Simulation summary

According to HSE06-D3(BJ)//r2SCAN+rVV10, the reaction O-H* + HfCpCl3 → O-HfCl3* + CpH (HfCpCl3 = trichloro(cyclopentadienyl)hafnium) on amorphous SiO2 with 4.1×10¹⁴ OH/cm² (surface cell area 1.45 nm²) (remark: r2SCAN+rVV10 missed its lab check on barriers; one patch of a glass that a learned potential made; the reference surface relaxed to a lower form; the slab has a lower form) has an ETS − E(separated reactants) of 0.01 eV.